| compound | space group | system | functional | DOS within ~0.4 eV of EF [states/eV per atom] |
|---|---|---|---|---|
| Ti3CN2 | #71 | neutral Ti vacancy defect (VTi) (site 1 of 2), 30-atom host supercell | WC | 0.267 |